First-principles data

r2SCAN+rVV10//rev-vdW-DF2 predicts that the reaction SiH3Cl* → SiH3* + Cl* on Co/Si-terminated CoSi(100) precovered with 1.9 (Cp) per nm² (surface cell area 1.56 nm²) (remark: the same calculation in rev-vdW-DF2 missed its lab check on clean surfaces' barriers; it may split as it lands; the barrier may be too high, as the path starts above the reactants' lowest state; the slab's lower magnetic state isn't used) has an activation barrier from the adsorbed reactant of 0.61 eV.
r2SCAN+rVV10 predicts that a 4-atom Sn cluster on bare CoSi2(111), ending in a Si-Co-Si trilayer (lowest form found, unreacted with the surface) (remark: this method missed its lab check) has a binding energy per atom against isolated adatoms (positive if bound) of -0.54 eV, an energy to detach one atom as an isolated adatom of -0.56 eV, a binding energy per atom against free atoms (positive if bound) of 4.09 eV and an energy to split into adsorbed clusters of 2 and 2 atoms of 0.33 eV.
r2SCAN+rVV10 predicts that the reconstructed hydroxylated (0001) surface of hexagonal La2O3 with 2.5 of its OH groups per nm² replaced by chlorine (1.20 nm² surface cell) (remark: a rebuilt layer, which a real surface needn't reach) has a number of broken back bonds in the cell of 3.
HSE06-D3(BJ)//r2SCAN+rVV10 gives the reaction NiBr* + Cl* + HBr(g) → NiBr2* + HCl(g) at the added Ni atom (originally bonded to 4 Cl) on NiCl2(10-14) with one added NiCl2 unit (1.44 nm² cell) (remark: not checked against measurements) a reaction energy of the ligand's uptake of -0.16 eV.